First-principles data

BaNiSi2 [Cmcm] by DFT-r2SCAN => shear modulus of elasticity 29 GPa, tensile modulus 76 GPa
MnAsS3 [C2/m] by r²SCAN+rVV10 => maximum magnetic moment on an individual atom 4.34 μ_B, saturation magnetization 0.00 T, lowest energy among non-FM spin configurations, referenced to FM -43 meV per magnetic atom
CsCl-type TiOs, neutral V_{Os} center, Os-rich regime by DFT-r2SCAN => E_form 2.78 eV
CdGa2SnAs4 [I-42m] by DFT-PBEsol => shear modulus of elasticity 31 GPa, tensile modulus 80 GPa
L12 CoPt3(111) slab by RPBE => RPBE-calculated carbon adsorption energy ΔE_C* 2.127 eV, RPBE adsorption energy of CH3 0.74 eV, RPBE adsorption energy of C relative to that of CH3 1.38 eV
Tl2CN2 [P-1] by DD-RSH-CAM with spin-orbit coupling => calculated DD-RSH-CAM minimum direct gap minus fundamental gap 0.27 eV
TmFe6Sn6(0001) slab [P6/mmm] by DFT-r2SCAN => surface energy γ 1.00 J m⁻²
TiTaN [P4/nmm] by DFT-r2SCAN => K0 246 GPa
sulvanite-type Cu3VSe4 by DD-r²SCANH with spin-orbit coupling => calculated bandgap energy 1.77 eV
CsPrS2 [R-3m] by DFT-r2SCAN => electron density-of-states effective mass 1.27 mₑ, density of states effective mass of holes mdh 2.16 mₑ, smallest vertical gap to the next band up among states near the conduction band edge 2.24 eV, smallest principal value of the conduction-band effective mass tensor 0.49 mₑ, maximum directional electron effective mass 0.64 mₑ, energy of the lowest opposite-spin conduction state above the conduction band minimum 0.00 eV
Co2Sn13 [P-1] by DFT-r2SCAN => ΔHf 0.13 eV per atom
BaSbTe3 [P212121] by r²SCAN+rVV10 => ΔHf -0.94 eV per atom
Ni5SbTe2 [I4/mmm] by r²SCAN+rVV10 => K0 50 GPa
CaPtCu [Imma] by DFT-PBEsol => ΔHf -0.64 eV per atom
IrSi3P3 [P1] by r²SCAN+rVV10 => crystallographic density Dx 5.29 g/cm³, decomposition energy (negative if stable) 114 meV/atom, atomization energy per atom 5.09 eV per atom
Sb8Te9(01-15) slab [R-3m] by r²SCAN+rVV10 (remark: perhaps lowered by a distortion) => surface energy γ 0.42 J m⁻²